[r2SCAN meta-GGA] (100)-oriented tetragonal Co2NiAl5 surface (space group #107), slab thickness = 4.0 Å: surface formation energy = 1.6 J/m2
[r2SCAN meta-GGA] trigonal Cd5ZnSTe5 (space group #156), neutral Cd vacancy (site 3 of 5), simulation box of 36 atoms (remark: doubtful: the moment doesn't fit the electron count, so bands are partly filled on this k-mesh): cell spin magnetic moment = 0.948 μB, maximum atom-resolved spin moment = 0.162 μB